First-principles data

compound & symmetry & measured & method & remark & E$_f$ [eV/atom] \\
\hline
LaPtO4 & P-1 & - & DFT-r2SCAN & - & -1.66 \\
HfTaNb$_2$Ge$_2$ & I4mm & - & r2SCAN+SOC & - & -0.52 \\
Mg2InHf3Ir6 & Immm & - & vdW-DF & doubtful: it includes the strain energy of another functional's geometry & -0.79 \\
CsCdZn3As3 & Pmm2 & - & r2SCAN+rVV10 & - & -0.36 \\
NaAlS$_2$ & P$\bar{4}$m2 & - & GAM & - & -0.80 \\
AgCuSb & F$\bar{4}$3m & - & PET-OMAD-S (machine-learned potential) & - & 0.23 \\
Rb$_2$CdF$_6$ & Fm$\bar{3}$m & - & MS-PBEl & - & -1.81 \\
TiNbRu$_6$ & P4/mmm & - & OFR2 & - & -0.16 \\
orthorhombic copper germanate & - & - & DFT-r2SCAN & not the ground state; doubtful: it includes the strain energy of another functional's geometry & -1.36 \\
hafnia & C2/m & HfO2 (phase not stated): formation enthalpy = -1118 kJ/mol & DFT (LDA) & doubtful: it includes the strain energy of another functional's geometry & -3.88 \\
Tl$_4$InP$_3$S$_3$ & Pmm2 & - & PET-OMat-S (machine-learned potential) & - & 0.01 \\
V$_5$RhGa$_2$ & P$\bar{4}$m2 & - & DFT-r2SCAN & - & -0.40 \\